Relaxed structures from a DFT study of SiH3SiH2 adsorbed on Rh(111) precovered with 2.5 Me-amd per nm²

They can include metastable forms and reference structures, such as a clean host or a free molecule. Learned potentials proposed many of the starting structures, and made any amorphous part.

A slab (C16H41N8Rh100Si2), relaxed in rev-vdW-DF2 with the first 50 atoms held:
167
Lattice="13.4753 0 0 -6.7377 11.67 0 0 0 25" pbc="T T F"
Rh 0 1.556 6
Rh 2.695 1.556 6
Rh 5.39 1.556 6
Rh 8.085 1.556 6
Rh 10.78 1.556 6
Rh -1.347 3.89 6
Rh 1.348 3.89 6
Rh 4.043 3.89 6
Rh 6.738 3.89 6
Rh 9.433 3.89 6
Rh -2.695 6.224 6
Rh 0 6.224 6
Rh 2.695 6.224 6
Rh 5.39 6.224 6
Rh 8.085 6.224 6
Rh -4.043 8.558 6
Rh -1.347 8.558 6
Rh 1.348 8.558 6
Rh 4.043 8.558 6
Rh 6.738 8.558 6
Rh -5.39 10.892 6
Rh -2.695 10.892 6
Rh 0 10.892 6
Rh 2.695 10.892 6
Rh 5.39 10.892 6
Rh 1.348 0.778 8.2
Rh 4.043 0.778 8.2
Rh 6.738 0.778 8.2
Rh 9.433 0.778 8.2
Rh 12.128 0.778 8.2
Rh 0 3.112 8.2
Rh 2.695 3.112 8.2
Rh 5.39 3.112 8.2
Rh 8.085 3.112 8.2
Rh 10.78 3.112 8.2
Rh -1.347 5.446 8.2
Rh 1.348 5.446 8.2
Rh 4.043 5.446 8.2
Rh 6.738 5.446 8.2
Rh 9.433 5.446 8.2
Rh -2.695 7.78 8.2
Rh 0 7.78 8.2
Rh 2.695 7.78 8.2
Rh 5.39 7.78 8.2
Rh 8.085 7.78 8.2
Rh -4.043 10.114 8.2
Rh -1.347 10.114 8.2
Rh 1.348 10.114 8.2
Rh 4.043 10.114 8.2
Rh 6.738 10.114 8.2
Rh 4.053 2.329 10.341
Rh 12.113 2.328 10.338
Rh 4.029 6.989 10.337
Rh 1.344 2.349 10.362
Rh 6.741 2.338 10.385
Rh 9.423 2.336 10.396
Rh -0.005 4.668 10.373
Rh 2.68 4.668 10.376
Rh 5.407 4.66 10.363
Rh 8.085 4.67 10.375
Rh 10.764 4.663 10.363
Rh -4.044 7.02 10.363
Rh -1.335 7.001 10.369
Rh 1.333 7 10.393
Rh 6.739 7.015 10.359
Rh -2.691 9.333 10.375
Rh 0.013 9.341 10.383
Rh 2.701 9.336 10.364
Rh 5.396 9.343 10.371
Rh 8.084 9.318 10.407
Rh -4.041 11.655 10.375
Rh -1.349 11.659 10.397
Rh 1.354 11.66 10.373
Rh 4.049 11.651 10.413
Rh 6.738 11.659 10.361
Rh -0.002 1.585 12.488
Rh 2.686 1.574 12.492
Rh 5.349 1.587 12.511
Rh 10.804 1.58 12.52
Rh -1.374 3.884 12.495
Rh 4.043 3.892 12.502
Rh -2.703 6.226 12.483
Rh 2.722 6.206 12.516
Rh 5.384 6.213 12.482
Rh 8.09 6.252 12.488
Rh -1.374 8.528 12.508
Rh 4.097 8.498 12.517
Rh -5.396 10.93 12.512
Rh 8.074 1.635 12.608
Rh 1.346 3.896 12.645
Rh 1.284 8.497 12.628
Rh -4.041 8.573 12.645
Rh -0.095 10.864 12.645
Rh 5.441 10.936 12.65
Rh 6.739 3.927 12.666
Rh 9.432 3.923 12.659
Rh -0.017 6.184 12.661
Rh 6.717 8.561 12.662
Rh -2.741 10.912 12.654
Rh 2.758 10.908 12.67
H 7.861 1.786 14.233
Si 2.823 9.195 14.236
Si 8.074 0.03 14.272
H 1.165 8.458 14.266
H -0.282 10.708 14.252
H -0.563 1.312 14.71
N 1.254 4.015 14.69
N 9.283 4.011 14.709
N 6.948 4.056 14.717
N 0.032 5.998 14.71
N -3.817 8.649 14.681
N 6.319 8.6 14.688
N -2.944 10.808 14.695
N 5.979 10.895 14.657
H 4.327 1.15 14.813
H 2.036 2.084 14.8
H -2.109 4.193 14.792
H 6.402 6.514 14.779
H 8.661 6.818 14.787
H 4.88 4.309 14.856
H -1.304 7.595 14.856
C 0.719 5.046 15.349
C -3.309 9.695 15.339
C 6.073 9.743 15.332
C 12.668 0.478 15.397
C 8.12 3.975 15.364
C 6.041 7.354 15.39
C -4.216 7.473 15.439
C 4.233 0.281 15.484
C 1.911 2.963 15.454
C 10.529 3.933 15.463
C 5.719 3.992 15.499
C -0.624 7.025 15.508
H 4.953 7.213 15.545
H 2.896 9.163 15.746
H 8.056 0.016 15.778
H 11.655 0.685 15.793
H 10.72 2.913 15.85
H 5.503 2.964 15.847
H 2.916 3.261 15.804
H -3.347 6.88 15.775
H 5.228 0.118 15.944
H 0.091 7.752 15.942
H -0.072 0.508 16.221
H 3.512 0.54 16.28
H 1.31 2.644 16.325
H 10.554 4.647 16.307
H -1.217 6.586 16.33
H 8.644 7.731 16.318
H 5.74 4.662 16.377
H 6.547 7.293 16.371
C -3.137 9.624 16.843
C 5.87 9.704 16.832
C 8.103 3.829 16.872
C 0.895 5.138 16.851
H 5.073 8.989 17.081
H 7.311 3.135 17.183
H 1.84 4.681 17.164
H 0.898 6.181 17.184
H -2.999 8.592 17.182
H -2.264 10.205 17.165
H 5.581 10.677 17.238
H 9.052 3.444 17.256
H 6.784 9.367 17.35
H 0.08 4.619 17.384
H 7.904 4.797 17.363
H -4.019 10.035 17.364

A slab (C16H41N8Rh100Si2), relaxed in rev-vdW-DF2 with the first 50 atoms held:
167
Lattice="13.4753 0 0 -6.7377 11.67 0 0 0 25" pbc="T T F"
Rh 0 1.556 6
Rh 2.695 1.556 6
Rh 5.39 1.556 6
Rh 8.085 1.556 6
Rh 10.78 1.556 6
Rh -1.347 3.89 6
Rh 1.348 3.89 6
Rh 4.043 3.89 6
Rh 6.738 3.89 6
Rh 9.433 3.89 6
Rh -2.695 6.224 6
Rh 0 6.224 6
Rh 2.695 6.224 6
Rh 5.39 6.224 6
Rh 8.085 6.224 6
Rh -4.043 8.558 6
Rh -1.347 8.558 6
Rh 1.348 8.558 6
Rh 4.043 8.558 6
Rh 6.738 8.558 6
Rh -5.39 10.892 6
Rh -2.695 10.892 6
Rh 0 10.892 6
Rh 2.695 10.892 6
Rh 5.39 10.892 6
Rh 1.348 0.778 8.2
Rh 4.043 0.778 8.2
Rh 6.738 0.778 8.2
Rh 9.433 0.778 8.2
Rh 12.128 0.778 8.2
Rh 0 3.112 8.2
Rh 2.695 3.112 8.2
Rh 5.39 3.112 8.2
Rh 8.085 3.112 8.2
Rh 10.78 3.112 8.2
Rh -1.347 5.446 8.2
Rh 1.348 5.446 8.2
Rh 4.043 5.446 8.2
Rh 6.738 5.446 8.2
Rh 9.433 5.446 8.2
Rh -2.695 7.78 8.2
Rh 0 7.78 8.2
Rh 2.695 7.78 8.2
Rh 5.39 7.78 8.2
Rh 8.085 7.78 8.2
Rh -4.043 10.114 8.2
Rh -1.347 10.114 8.2
Rh 1.348 10.114 8.2
Rh 4.043 10.114 8.2
Rh 6.738 10.114 8.2
Rh 4.052 2.329 10.341
Rh 12.113 2.328 10.338
Rh 4.029 6.989 10.337
Rh 1.344 2.349 10.362
Rh 6.74 2.338 10.385
Rh 9.423 2.336 10.396
Rh -0.005 4.668 10.373
Rh 2.68 4.668 10.376
Rh 5.407 4.66 10.363
Rh 8.085 4.67 10.375
Rh 10.764 4.663 10.363
Rh -4.044 7.02 10.363
Rh -1.335 7.001 10.369
Rh 1.333 7 10.393
Rh 6.739 7.015 10.359
Rh -2.691 9.333 10.375
Rh 0.013 9.341 10.383
Rh 2.701 9.336 10.364
Rh 5.396 9.343 10.371
Rh 8.084 9.318 10.407
Rh -4.041 11.655 10.375
Rh -1.349 11.659 10.397
Rh 1.354 11.66 10.373
Rh 4.048 11.651 10.413
Rh 6.738 11.659 10.362
Rh -0.002 1.585 12.488
Rh 2.686 1.574 12.492
Rh 5.349 1.587 12.511
Rh 10.804 1.58 12.52
Rh -1.374 3.883 12.495
Rh 4.043 3.892 12.501
Rh -2.703 6.226 12.483
Rh 2.722 6.206 12.516
Rh 5.384 6.213 12.482
Rh 8.089 6.252 12.488
Rh -1.374 8.528 12.508
Rh 4.097 8.498 12.517
Rh -5.396 10.93 12.512
Rh 8.074 1.635 12.608
Rh 1.346 3.896 12.645
Rh 1.284 8.497 12.628
Rh -4.041 8.572 12.645
Rh -0.095 10.864 12.645
Rh 5.44 10.936 12.649
Rh 6.739 3.927 12.666
Rh 9.431 3.923 12.659
Rh -0.017 6.184 12.662
Rh 6.717 8.56 12.662
Rh -2.741 10.912 12.654
Rh 2.758 10.908 12.67
H 7.861 1.785 14.233
Si 2.823 9.195 14.236
Si 8.074 0.029 14.272
H 1.165 8.458 14.266
H -0.282 10.709 14.252
H -0.563 1.312 14.711
N 1.253 4.015 14.69
N 9.282 4.011 14.708
N 6.947 4.055 14.717
N 0.032 5.999 14.71
N -3.817 8.648 14.681
N 6.319 8.6 14.689
N -2.944 10.807 14.695
N 5.977 10.895 14.657
H 4.327 1.149 14.813
H 2.036 2.084 14.8
H -2.113 4.212 14.797
H 6.406 6.514 14.78
H 8.663 6.816 14.786
H 4.88 4.315 14.857
H -1.304 7.596 14.856
C 0.718 5.046 15.349
C -3.308 9.694 15.339
C 6.07 9.743 15.331
C 12.665 0.478 15.397
C 8.118 3.97 15.363
C 6.042 7.353 15.39
C -4.216 7.472 15.44
C 4.233 0.279 15.484
C 1.91 2.963 15.454
C 10.527 3.936 15.463
C 5.717 3.992 15.498
C -0.624 7.026 15.508
H 4.954 7.21 15.543
H 2.895 9.163 15.746
H 8.056 0.014 15.778
H 11.65 0.686 15.79
H 10.727 2.913 15.836
H 5.497 2.963 15.842
H 2.915 3.261 15.806
H -3.347 6.88 15.777
H 5.227 0.116 15.946
H 0.091 7.752 15.943
H -0.079 0.507 16.223
H 3.511 0.538 16.28
H 1.308 2.643 16.324
H 10.543 4.638 16.317
H -1.218 6.586 16.33
H 8.642 7.73 16.317
H 5.741 4.659 16.379
H 6.546 7.294 16.372
C -3.134 9.625 16.842
C 5.864 9.704 16.832
C 8.106 3.812 16.871
C 0.894 5.137 16.851
H 5.071 8.984 17.079
H 7.292 3.145 17.182
H 9.044 3.39 17.242
H 1.842 4.683 17.164
H 0.894 6.18 17.186
H -3.008 8.592 17.184
H -2.254 10.195 17.161
H 5.567 10.675 17.235
H 0.081 4.613 17.384
H 7.947 4.783 17.372
H 6.779 9.374 17.352
H -4.011 10.047 17.364
